First-principles data

PBEsol run on Al2CS (R3m), neutral Al vacancy (3-fold site), under -2% of biaxial strain in the (0001) plane (on the ordered crystal's own axes), 28-atom cell finished: calculated gap between filled and empty levels = 0.000 eV
revPBE run on CoAg (R-3m), (11-20) surface, 9.5 Å film (remark: doubtful: it includes the strain energy of another functional's geometry) finished: surface energy = 1.10 J/m²
PBEsol run on YScAs2 (P4/mmm), (110) surface, 5.6 Å film finished: surface energy = 0.75 J/m²
SevenNet-0 (machine-learned potential) run on titanium vanadium oxide TiVO4 (Cmmm), (0 1 0) surface, 9.9 Å film finished: surface energy = 0.49 J/m²
PW91 run on CsO (Immm) finished: calculated widest gap near the Fermi level = 1.917 eV, calculated gap between filled and empty levels = 1.917 eV
PET-MAD-S 1.6 (machine-learned potential) run on intermetallic Ca2CuAl7 (P4mm), point defect V_Ca^× (next to 12 Al and 4 Cu), 40-atom cell, from the pure elements finished: formation energy = 3.12 eV
PET-OMat-S (machine-learned potential) run on strontium platinum arsenide SrPtAs (P63/mmc), (11-20) surface, 4.3 Å film finished: surface energy = 0.65 J/m²
PBEsol run on CsFe2As2 (I4/mmm), Si substituting for As, 1 in 10 (remark: doubtful) finished: change in volume per atom = 0.358 %
rev-vdW-DF2 run on beta-MnB, (0 0 1) surface, 4.1 Å film (remark: doubtful) finished: density of states within about 0.2 eV of the Fermi level = 0.436 states/eV per atom, spin polarisation near the Fermi level = 39.39 %, largest spin moment on one atom = 2.726 μB
PBEsol run on Si, (1 1 0) surface, 9.6 Å film, hydrogen-capped finished: distance between the film's outermost nuclei other than H = 7.652 Å, shortest distance between two atoms other than H = 2.343 Å
PBE run on CoAs2 (P21/c), (010) surface, 11.6 Å film finished: electron affinity = 4.79 eV
PBEsol run on Pt, slab cut parallel to the (001) plane, about 10 Å thick finished: density of states within about 0.2 eV of the Fermi level = 1.877 states/eV per atom
PBEsol run on scandium aluminum indium nitride Sc6Al3InN10 (Pm) finished: mean distance from In to its 6 nearest neighbours = 2.245 Å, mean distance from Al to its 6 nearest neighbours = 2.122 Å
PET-OMat-S (machine-learned potential) run on In4PAsSb2 (R3m), neutral P vacancy, 32-atom cell, from the pure elements finished: formation energy = 1.69 eV
PBE run on Cu3BrI2 (Imm2), (1 0 0) surface, 6.3 Å film finished: calculated band gap = 1.11 eV
vdW-DF-cx run on TaNI (P3m1), two-dimensional (2D) nanosheet, 1 layer finished: density of states within about 0.2 eV of the Fermi level = 0.491 states/eV per atom
PBE run on manganese niobium arsenide MnNbAs2 (P-3m1), (10-10) surface, 9.3 Å film finished: mean distance to the nearest neighbour = 2.505 Å, distance between the film's outermost nuclei = 8.441 Å, shortest distance between two atoms = 2.447 Å
LDA run on cobalt nickel silicide CoNiSi4 (R-3m), point defect V_Co^×, 24-atom cell, from the pure elements (remark: doubtful: it includes the strain energy of another functional's geometry) finished: formation energy = 3.34 eV
r2SCAN run on Mg2SnSiN4 (I-4), (100) surface, 11.8 Å film finished: work function = 5.46 eV
MACE-MPA-0+D3(BJ) (machine-learned potential) run on 2H-SnS2 (P-3m1), point defect Hf_Sn, 1 in 9 finished: substitution energy = -3.13 eV
PBE run on Y2O2Se (P-3m1), point defect V_Y^×, 30-atom cell, from the pure elements finished: formation energy = 10.04 eV
r2SCAN run on Hf3Zr3N4O6 (Cm), vanadium-on-hafnium substitution (site 3 of 3), 11.1% V finished: lattice constant a = 10.49 Å, lattice constant b = 4.016 Å, lattice constant c = 10.60 Å, mean distance from the doped site to its 6 nearest neighbours = 2.063 Å, change in volume per atom = -1.138 %
PBEsol run on aluminum indium gallium antimonide AlIn2Ga3Sb6 (P31m) finished: highest zone-centre vibration of the computed cell = 306.8 cm⁻¹, energy of mixing from InGaSb2 and AlGaSb2 in the P3m1 structure = -2.952 meV/atom
RPBE run on SiO2 (P21), (1 0 0) surface, 8.7 Å film finished: ionization potential = 8.16 eV [lab value: SiO2 (amorphous): ionisation energy = 9.4 eV]